GGA-PBEsol run on monoclinic KLi5F6 (C2/m) finished: formation energy = -2.81 eV per atom
GGA-PBEsol run on trigonal Zr2N (P-31m) finished: DOS within ~0.2 eV of EF = 0.875 states/eV per atom
GGA-PBEsol run on trigonal Ca2Au2PSb (P3m1), at p = 4 GPa finished: DOS within ~0.2 eV of EF = 0.063 states/eV per atom
GGA-PBEsol run on trigonal Co3Ag2Ru3 (P3m1) (remark: not the ground state) finished: elastic tensor component C13 = 114.2 GPa, elastic tensor component C33 = 352.3 GPa, elastic tensor component C44 = 56.38 GPa, largest on-site spin moment = 1.483 μ_B, Voigt-Reuss-Hill Poisson ratio ν_VRH = 0.319, vL (polycrystal) = 5.489 km/s
GGA-PBEsol run on KNbSe3 (Amm2) (remark: without LO-TO splitting) finished: top zone-centre optical mode = 287 cm^-1
HSE run on rhombohedral ordered Zn0.75Hg0.25Te (R3m) finished: calculated smallest direct gap = 1.216 eV
GGA-PBEsol run on CdInSbTe (R3m) finished: average volume per atom = 34.5 A^3/atom
PBEsol+D3(BJ) run on BaTe (Pm-3m) finished: calculated Eg = 0.64 eV
r²SCAN run on ScZn3GaO6 (R3m) finished: a-axis lattice constant = 3.256 angstrom, unit cell dimension c = 41.27 angstrom, density = 5.348 g cm⁻³, mean NN distance = 1.965 angstrom
PET-MAD-S 1.6 (machine-learned potential) run on tetragonal La4Pd2Zn2BC (I4/mmm), uniaxial [100] strain of +1.2% finished: frequency of the lowest Γ-point optical mode (negative values denote imaginary frequencies) = 26.59 cm^-1
GGA-PBEsol run on rhombohedral BaYbB2O6 (R-3) finished: compression modulus = 78 GPa
GGA-PBEsol run on monoclinic NiAg3In2 (P2/m) finished: compression modulus = 108 GPa